With GGA-PBE, we obtain for a substitutional bromine atom (BrS) in trigonal S (P3121) (1-in-27 replacement) a substitution energy E_sub of 0.59 eV. Calculations on a tin-on-aluminum substitution (SnAl) (next to 8 Al and 4 Mo) in tetragonal NbMoAl6 (P4/mmm) (1-in-24 replacement) with GGA-PBE yield a substitution energy E_sub of 1.54 eV. Calculations on Ir substituting for Ru in TaRuSb (F-43m) (1 in 8) with MACE-MPA-0 (machine-learned potential) yield a substitution energy E_sub of -0.16 eV. With BLYP, we obtain for a gold-on-nickel substitution (AuNi) in rutile-type NiF2 (1-in-8 replacement) (remark: not the ground state; doubtful: it includes the strain energy of another functional's geometry) a substitution energy E_sub of 3.70 eV. Calculations on W substituting for Zr in B2 ZrRu (Pm-3m) (1 in 16) with GGA-PBEsol (remark: doubtful: it includes the strain energy of another functional's geometry) yield a substitution energy E_sub of 2.13 eV. With LDA, we obtain for a niobium-on-tantalum substitution (NbTa) in trigonal TaMoS2Se2 (P3m1) (1-in-4 replacement) (remark: doubtful: it includes the strain energy of another functional's geometry) a substitution energy E_sub of -0.19 eV. Calculations on a lanthanum-on-calcium substitution (LaCa) (8-fold site) in monoclinic Ca2SrMgSi2 (P21/c) (1-in-8 replacement) with r2SCAN+rVV10 (remark: doubtful: it includes the strain energy of another functional's geometry) yield a substitution energy E_sub of -0.08 eV. With GGA-PBE, we obtain for an antimony-on-zinc substitution (SbZn) in tetragonal ordered Mg0.5Zn0.5O (P4/mmm) (+3% biaxial strain in the (001) plane, 1/8 doping) a substitution energy E_sub of 3.70 eV. With PBE+D3(BJ), we obtain for a tin-on-indium substitution (SnIn) in trigonal ordered In0.25Ga0.75Te (P3m1) (1-in-4 replacement) a substitution energy E_sub of 0.70 eV. Calculations on an aluminum-on-tin substitution (AlSn) in rhombohedral ordered Sn0.1Ge0.9 (R3m) (1-in-4 replacement) with vdW-DF-cx (remark: doubtful: it includes the strain energy of another functional's geometry) yield a substitution energy E_sub of -0.23 eV. Calculations on a zinc-on-gallium substitution (ZnGa) (site 1 of 2) in trigonal Ga2AlP3 (P3m1) (1-in-8 replacement) with r2SCAN+D3(BJ) (remark: doubtful: it includes the strain energy of another functional's geometry) yield a substitution energy E_sub of 1.11 eV. Calculations on a gallium-on-vanadium substitution (Ga_V) in hexagonal WVS4 (P-6m2) (1-in-4 replacement) with PET-OMat-S (machine-learned potential) (remark: doubtful: it includes the strain energy of another functional's geometry) yield a substitution energy E_sub of 3.26 eV.